ScGe3(001) surface (space group Cmcm), 9.5 Å film | GGA-PBEsol | surface energy: 1.21 J/m2
ordered Sn0.2Ge0.8Se0.8Te0.2 (space group Cm) | HSE | calculated widest gap near the Fermi level: 0.389 eV | calculated gap between filled and empty levels: 0.389 eV
Li2ScMnS4 (space group P2/m), neutral Li-on-Mn antisite (Li_Mn), 32-atom cell, from the pure elements | HSE (remark: doubtful: it includes the strain energy of another functional's geometry) | defect formation energy: 0.56 eV
antifluorite dimagnesium germanide, neutral Mg-on-Ge antisite (Mg_Ge), 24-atom cell, Ge-rich | DFT-LDA | defect formation energy: 3.33 eV
Sc3Zn2In (space group P4/mmm), Ti substituting for Sc (8-fold site), 1 in 12 | r²SCAN | density of states within about 0.4 eV of the Fermi level: 0.582 states/eV per atom | spin polarisation near the Fermi level: 9.67 % | largest spin moment on one atom: 1.075 μB
ordered Cs0.5Rb0.5NaS (space group P4mm), neutral Na monovacancy (V_Na), 48-atom cell, from the pure elements | N12 (remark: doubtful: it includes the strain energy of another functional's geometry) | defect formation energy: 2.45 eV
ditantalum silicide (Ta2Si) (space group Pnma), (100)-oriented surface, 16.8 Å film | DFT-LDA | work function: 4.00 eV
Zn2NBr(100) surface (space group Pna2_1), 9.3 Å film | vdW-DF-cx | electron affinity: 3.87 eV